Within r²SCAN, an O_N center (next to 3 Ca and 3 Nb) in Nb3HfCa4N8 (space group R-3m) (6.25% O) is found to have a DOS within ~0.4 eV of EF of 0.310 states/eV per atom.

The (001) face of Sn2Co4ScGe4 (space group I-42m) (12.4 Å film) was studied in HSE, where its work function Φ equals 4.75 eV.

Mo2WS5Te (space group Cm) was studied in rVV10, where its E_f equals -0.79 eV/atom.

A Gd_Ba center in cubic ZrBaO3 (space group Pm-3m) (12.5% Gd) was studied in GGA-PBEsol (remark: doubtful), where its total magnetization of the cell equals 6.646 Bohr magnetons and its highest spin magnetic moment among all atomic sites equals 6.667 Bohr magnetons.

Cr9WMo3 (space group R3m) was studied in HSE, where its DOS within ~0.4 eV of EF equals 0.668 states/eV per atom and its alloy formation enthalpy from the R-3m parent compounds W4Cr9 and Mo4Cr9 equals 0.557 meV per atom.

Within GGA-PBEsol, the (11-20) face of Al3GaN2P2 (space group P3m1) (7.0 Å film) is found to have a calculated VBM–CBM gap of 1.41 eV.

Within MACE-MPA-0 (machine-learned potential), NiCdRb2F6 (space group Fm-3m) (remark: not the ground state) is found to have a V/N of 16.2 Å³ per atom.

The (001) face of MnTiSb (space group Pnma) (11.7 Å film) was studied in PBEsol+DMFT, where its largest long-lived d-shell local moment in the paramagnetic state equals 3.764 Bohr magnetons and its instantaneous d-shell moment (maximum over sites) equals 3.849 Bohr magnetons.

Within r2SCAN+D3(BJ)-ATM+SOC, an Al_In^{0} center (13-fold site) in AlIn2 (space group Fddd) (36-atom cell) is found to have a DOS within ~0.4 eV of EF of 0.426 states/eV per atom.

A Se_S center in Zr2PS2 (space group R-3m) (1 in 14) was studied in BEEF-vdW (remark: doubtful: it includes the strain energy of another functional's geometry), where its substitution energy E_sub equals 0.37 eV.

Within GGA-PBEsol, the (11-20) face of Y4N3 (space group R-3m) (3.5 Å film) is found to have an E_surf of 1.24 J/m^2.

The (10-10) face of Bi2In6Co (space group P-62m) (6.9 Å film) was studied in r2SCAN+rVV10, where its work function Φ equals 4.30 eV.

Within HSE, an Au_Rh center (site 1 of 3) in Rh2MoZr3 (space group P-3m1) (1 in 12) is found to have a DOS within ~0.4 eV of EF of 0.437 states/eV per atom.

Rb2ZnAsH (space group P21/m) was studied in HSE, where its calculated maximum bandgap in the neighbourhood of the Fermi energy equals 2.228 eV and its calculated HOMO-LUMO gap equals 2.228 eV.

An O_i^{0} center in InSrB2O6 (space group R-3) (40-atom cell, from the pure elements) was studied in HSE (remark: doubtful: it includes the strain energy of another functional's geometry), where its defect formation enthalpy ΔHf equals 1.23 eV.

Within PET-OMat-S (machine-learned potential), the (10-10) surface of SrNiCu2 (space group R-3m) (7.1 Å film) is found to have an E_surf of 1.17 J/m^2.

A H_i^{0} center in Ge3C2 (space group Imm2) (30-atom cell) was studied in HSE03, where its DOS within ~0.4 eV of EF equals 0.064 states/eV per atom.

Within PET-OMat-S (machine-learned potential), the (10-10) surface of Hf3Co2Au3 (space group P-62m) (12.0 Å film) is found to have an E_surf of 2.08 J/m^2.

Within r2SCAN+D3(BJ)-ATM, an O_Se center in 2H-NbSe2 (space group P6_3/mmc) (1 in 16) (remark: doubtful: the cells may differ in a second way, such as a distortion that only some of them made, so their differences needn't come from the stated change) is found to have a DOS within ~0.4 eV of EF of 0.642 states/eV per atom.

Zr substituting for Sc in Lu2ScAlO6 (space group C2/m) (1 in 4) was studied in r2SCAN+D3(BJ)-ATM, where its substitution energy E_sub equals 2.51 eV.

Within GGA-PBEsol, a V_Co^{0} center in CoSrGe2 (space group R-3m) (32-atom cell) (remark: doubtful) is found to have a total magnetization of the cell of 2.122 Bohr magnetons.

Within r2SCAN+rVV10, PtSeO3 (space group P2_1/m) is found to have a theoretical density of 7.375 g/cc, a mean nearest-neighbour (NN) spacing of 1.789 Å, a lattice constant a of 4.120 Å, a b of 6.807 Å, a unit cell dimension c of 5.175 Å and an angle β between the conventional lattice vectors a and c of 92.45 °.

Within r²SCAN, the (11-20) face of AuBa2P (space group R-3m) (4.6 Å film) is found to have an E_surf of 0.53 J/m^2.

Mg7Ba6 (space group R-3m) was studied in r²SCAN, where its DOS within ~0.4 eV of EF equals 0.988 states/eV per atom.

La6Rh2CoPt (space group R3) was studied in r2SCAN+SOC, where its DOS within ~0.4 eV of EF equals 0.699 states/eV per atom.

A V_As^{0} center in Al3P2As (space group P3m1) (24-atom cell, from the pure elements) was studied in SevenNet-l3i5 (machine-learned potential), where its defect formation enthalpy ΔHf equals 3.73 eV.

Within r²SCAN, the (0001) face of Mo3CsS3 (space group P6_3/m) (11.0 Å film) is found to have a calculated VBM–CBM gap of 0.00 eV.

Within SOGGA, a Mn_Mg center in InYMg (space group P31m) (1 in 9) is found to have a DOS within ~0.4 eV of EF of 0.434 states/eV per atom, a spin polarization near EF of -21.84 %, a total magnetization of the cell of 4.569 Bohr magnetons and a highest spin magnetic moment among all atomic sites of 3.758 Bohr magnetons.

K2Na2Ag2SbBi (space group Pm) was studied in HSE, where its calculated VBM–CBM gap equals 1.17 eV.

Within r²SCAN, Ge substituting for Ga (site 1 of 2) in Ga4Al3P7 (space group Imm2) (1 in 8) is found to have a substitution energy E_sub of 1.87 eV.

A V_Ta^{0} center (next to 8 Ru, 4 Ta and 2 Ti) in Ru6NbTa2Ti3 (space group P4mm) (24-atom cell) was studied in r²SCAN, where its DOS within ~0.4 eV of EF equals 0.381 states/eV per atom.

Within HSE06+D3(BJ), TcCl3 (space group R-3m) (remark: doubtful: the cells may be in different spin or electronic states, so their differences needn't come from the stated change) is found to have a calculated maximum bandgap in the neighbourhood of the Fermi energy of 1.265 eV and a calculated HOMO-LUMO gap of 1.265 eV.